DFT results

| crystal | symmetry | theory | result |
|---|---|---|---|
| MnAl6Si4O19 | P21/m | r2SCAN+U | effective mass of electrons 27.00 m_0 |
| Ta2MoCr | P4/mmm | r2SCAN | average volume per atom 15.8 Å³ per atom |
| TiAsSe4 | C2/m | r2SCAN+rVV10 | average Bader charge of Ti 1.71 e; average Bader charge of As 0.66 e; average Bader charge of Se -0.59 e |
| La2Ir4AsP3 | P-4m2 | r2SCAN | reflectance at 450 nm 41 %; reflectance at 550 nm 46 %; reflectance at 633 nm 46 %; reflectance at 650 nm 45 % |